Ta diffusion in bulk fcc Cu; r²SCAN (remark: this method missed its lab check); activation energy including any defect formation: 1.89 eV
diffusion of nitrogen atoms through the body-centred cubic molybdenum lattice; RPBE (remark: the same calculation in r2SCAN missed its lab check); activation energy including any defect formation: 0.68 eV
Ga grain boundary diffusion along the Σ9 (221)[1-10] symmetric tilt boundary in fcc Al; r²SCAN (remark: this method missed its lab check); activation energy including any defect formation (along [1-10]): 0.82 eV; activation energy including any defect formation (along [11-4]): 0.91 eV; activation energy in the easiest direction minus the bulk's: -0.59 eV; activation energy in the easiest direction minus the bulk's, plus the segregation energy: -0.81 eV
Ni diffusion along the Σ9 (114)[1-10] symmetric tilt grain boundary in bcc W; RPBE (remark: the same calculation in r2SCAN missed its lab check); activation energy including any defect formation (along [1-10]): 1.80 eV
Rh self-diffusion along the Σ3 (112)[1-10] symmetric tilt grain boundary in fcc Rh; r²SCAN (remark: this method missed its lab check); activation energy including any defect formation (along [1-10]): 2.46 eV; activation energy including any defect formation (along [11-1]): 2.25 eV; activation energy in the easiest direction minus the bulk's: -1.45 eV
Ga GB diffusion in fcc Au (along the Σ7 (321)[-111] symmetric tilt GB); RPBE (remark: the same calculation in r2SCAN missed its lab check); activation energy including any defect formation (along [-111]): 0.62 eV; activation energy including any defect formation (along [1-45]): 0.62 eV; activation energy in the easiest direction minus the bulk's: 0.08 eV; activation energy in the easiest direction minus the bulk's, plus the segregation energy: -0.35 eV
diffusion of O along the (11-22)[1-100] symmetric tilt GB in hcp Ru; PBEsol (remark: the same calculation in r2SCAN missed its lab check); activation energy including any defect formation (along [1-100]): 1.17 eV; activation energy including any defect formation (along [11-2-3]): 0.80 eV; activation energy in the easiest direction minus the bulk's: -0.24 eV; activation energy in the easiest direction minus the bulk's, plus the segregation energy: -0.93 eV
Mn diffusion along the coincidence interface of Cu(111) with β-Si3N4(0001), domain-matched at 9:1 surface unit cells, 0° twist, Si₃N₄ carrying strains of -0.3% and -0.3%; RPBE (remark: the same calculation in r2SCAN missed its lab check; an idealized interface); activation energy including any defect formation (along [-101]): 1.57 eV; activation energy including any defect formation (along [1-21]): 1.57 eV; activation energy in the easiest direction minus the bulk's: -0.08 eV; activation energy in the easiest direction minus the bulk's, plus the segregation energy: -0.45 eV
diffusion of cobalt along the Σ5 (210)[001] symmetrical tilt grain boundary in body-centered cubic niobium; PBEsol (remark: the same calculation in r2SCAN missed its lab check; may depend on the cell's width); activation energy including any defect formation (along [1-20]): 2.53 eV; activation energy in the easiest direction minus the bulk's: -1.00 eV; activation energy in the easiest direction minus the bulk's, plus the segregation energy: -1.72 eV